Simulation summary

the gas-phase reaction Ta(OEt)5 + H2S → Ta(OEt)4(SH) + EtOH | transition-state theory on ωB97M(2)//PBE0-D3(BJ) (remark: not checked against measurements; the saddle lies below the separated products; the barrier from the reactants' complex may be much higher) | log10 of the rate per molecule in s⁻¹ under 100 Pa of the co-reactant (200 °C) 0.0 | log10 of the rate per molecule in s⁻¹ under 100 Pa of the co-reactant (300 °C) 0.3 | log10 of the rate per molecule in s⁻¹ under 100 Pa of the co-reactant (400 °C) 0.5
surface reaction MoO(NH<sub>2</sub>)Cl<sub>4</sub>(ads) + H(ads) → MoO(NH<sub>2</sub>)Cl<sub>3</sub>(ads) + HCl(ads) on Mo/N-terminated β-Mo<sub>2</sub>N(001) | RPBE//rev-vdW-DF2 (remark: a much lower path may exist; only an estimate, as no saddle converged) | activation barrier from the separately adsorbed reactants 1.31 eV
β-Si3N4(0001) with 6.0 NH2 and 6.0 NH per nm², etch step (*N)2HfF2 + H2O(g) → (*N)HfF2(OH) + *NH (H2O breaking the Hf-N back bond; once the site has reacted with 1 HF; Hf in place of the reacting Si atom; the site also has a dative bond to *NH; the site also has a dative bond to *NH2), 1.50 nm² cell | transition-state theory on RPBE//r2SCAN+rVV10 (remark: r2SCAN+rVV10 missed its lab check on barriers; a higher saddle may lie on the way) | log10 of the rate of crossing the barrier in s⁻¹ (from the gas at 1 Torr, per free site, 25 °C) -24.3 | log10 of the rate of crossing the barrier in s⁻¹ (from the gas at 1 Torr, per free site, 250 °C) -13.2 | log10 of the rate of crossing the barrier in s⁻¹ (from the gas at 1 Torr, per free site, 600 °C) -7.2 | log10 of the rate constant of crossing the barrier in s⁻¹ (from the adsorbed state, 25 °C) -16.6
gas-phase reaction SiH3(OiPr) → SiH3 + OiPr | PBE0-D3(BJ) | Si-O distance to the leaving ligand in the reactant 1.640 Å | total Wiberg-Mayer bond order to the leaving ligand 0.80 | relaxed force constant of the bond that breaks 474 N/m | Bader charge on the leaving ligand in the reactant -0.82 e | electronic dissociation energy to unrelaxed fragments 460 kJ/mol
amorphous InGaZnO4 of low density (4.75 g/cm³), H atom (neighbours Zn at 1.78 Å (which has 4 O), In at 1.84 Å (4 O); nearest O at 2.58 and 2.61 Å) at an O vacancy holding two H (charge 0; as two H on metals; the missing O was bonded to 2 In and 1 Zn; nearest metals In at 2.1 Å, In at 2.5 Å, Zn at 2.5 Å, Zn at 2.6 Å and Zn at 3.7 Å) | LAK on r2SCAN geometries (remark: such values missed their lab check, which had only other elements; a learned potential made the glass) | quadrupole coupling C_Q of ²H 0.046 MHz | field-gradient asymmetry η 0.69
clean Ru(0001) surface, reaction MoO2Cl2 → MoO2Cl* + Cl* at a full inhibitor layer of 3-hexyne (bound by hexyne → C6H9* + ½ H2; 3.2 per nm²), supercell area of 1.57 nm² | r2SCAN+rVV10 (remark: not checked against measurements) | reaction energy (from the separated reactants to the adsorbed products) -0.07 eV
product complex of the gas-phase silylation Ru(EtCp)2 + SiH4 → Ru(EtCp)(SiH3) + EtCpH, singlet; EtCpH: 1-ethylcyclopentadiene | ωB97M-V//ωB97X-D3(BJ) (remark: not checked against measurements) | enthalpy at 298 K relative to the separated reactants 46.0 kJ/mol
Cr adatom on free-standing monolayer 2H-WS<sub>2</sub> | dielectric-dependent range-separated hybrid r2SCAN (remark: such values missed their lab check) | transition level above valence band (+1/0) 1.73 eV | transition level below conduction band (+1/0) 1.19 eV | transition level relative to the vacuum level (+1/0) -4.70 eV
methyl-terminated OSG (SiCOH) with Me/Si = 1.0 (Si<sub>22</sub>C<sub>22</sub>O<sub>33</sub>H<sub>66</sub> cell), one H2O molecule, bottleneck of one cell, d(center–nearest atom) = 1.41 Å in the unperturbed host, guest–host d<sub>min</sub> = 2.10 Å for H···O | PBE0-D3(BJ) on r2SCAN+rVV10 geometries (remark: not checked against measurements; the glass is a bond-switching model) | barrier to permeation (highest point of the easiest path through the glass, relative to the free gas) 0.13 eV | barrier to diffusion (highest point of the easiest path through the glass, relative to the lowest site) 0.54 eV
O at the Σ9 (221)[1-10] symmetric tilt grain boundary in bcc Mo, interstitial, 3.36 solute atoms per nm² | DFT-r2SCAN | shortest O-Mo distance 2.03 Å | Bader charge of the O solute -1.23 e | expansion normal to the boundary, relative to the clean one 0.17 Å
gaseous Ag(hfac)(NMe3), hfac: hexafluoroacetylacetonato | PBE0-D3(BJ) | shortest Ag-O distance (centre to ligand) 2.121 Å | longest Ag-O distance (centre to ligand) 2.416 Å | Ag-N distance (centre to ligand) 2.195 Å | intrinsic atomic orbital charge on the central Ag 0.65 e | Bader charge on the central Ag 0.63 e
wurtzite zinc oxide (space group P6<sub>3</sub>mc), Mn replacing Zn (MnZn), charge +2, spin 3/2, about Cs symmetry, nucleus: Zn with 4 O at 1.93 to 2.04 Å, 3.33 Å from the atom with the most spin, mean of 2 alike | DFT-HSE06 (remark: the isotropic part lacks core polarization) | principal ⁶⁷Zn hyperfine value (smallest in size) 1.77 MHz | principal ⁶⁷Zn hyperfine value (middle in size) 2.04 MHz | principal ⁶⁷Zn hyperfine value (largest in size) 2.90 MHz
(Be, O)-codoped rock-salt Al<sub>0.67</sub>Sc<sub>0.33</sub>N with 8.33% of the cations replaced by Be and 8.33% of the anions by O, zero stress, one Al<sub>28</sub>Sc<sub>16</sub>Be<sub>4</sub>N<sub>44</sub>O<sub>4</sub> special quasirandom structure (SQS) | r2SCAN+rVV10 (remark: this method missed its lab check) | energy relative to the wurtzite phase 108.9 meV per formula unit
gaseous SiH2(SiMe3), name: dihydrido(trimethylsilyl)silicon | ωB97X-D3(BJ) | Hirshfeld charge on the central Si atom 0.09 e | Hirshfeld charge on each lone H on the central Si -0.08 e | Hirshfeld charge on the trimethylsilyl ligand 0.06 e | Hirshfeld spin population on the central Si atom 0.81 | Hirshfeld spin population on each lone H on the central Si 0.04 | Hirshfeld spin population on the trimethylsilyl ligand 0.12
gaseous HfCl4(OH2), name: aquatetrachlorohafnium | ωB97X-D3(BJ) | shortest Hf-Cl distance (center to ligand) 2.328 Å | longest Hf-Cl distance (center to ligand) 2.363 Å | Hf-O distance 2.352 Å | smallest Cl-Hf-Cl angle 98 degrees | largest Cl-Hf-Cl angle 123 degrees | smallest Cl-Hf-O angle 78 degrees
Ta6 cluster adsorbed on clean MgO(100), lowest-energy structure found, unreacted with the surface | HSE06+D3(BJ)//r2SCAN+rVV10 (remark: the same calculation in r2SCAN+rVV10 missed its lab check) | binding energy per atom against isolated adatoms (positive if bound) 3.29 eV | binding energy per atom against free atoms (positive if bound) 5.41 eV | energy to split into adsorbed clusters of 4 and 2 atoms 4.86 eV